Computed values

low-density a-InGaZnO$_{4}$ (ρ = 5.24 g/cm³), In atom (with a share of the trapped electrons; neighbours O at 2.06, 2.21, 2.23, 2.31 and 2.33 Å; nearest metal In at 2.74 Å; 2.71 Å from the defect) at interstitial H (charge -1; as a hydroxyl; nearest metals Zn at 2.6 Å, In at 2.7 Å, In at 2.7 Å, Ga at 3.0 Å and Ga at 3.3 Å) | DFT (r2SCAN) (remark: a learned potential made the glass; metals trap two of the electrons, and in HSE06 such forms are almost never as stable as charge +1; includes a lasting rearrangement of the glass) | gain of s electrons in the atom's sphere (relative to the same atom without the defect): 0.06